## Cs2Tl3I5 in C2/m, monoclinic
r²SCAN results
electron effective mass: 0.94 mₑ

## WTlO4 in Cmmm, orthorhombic
HSE results
calculated bandgap energy: 0.00 eV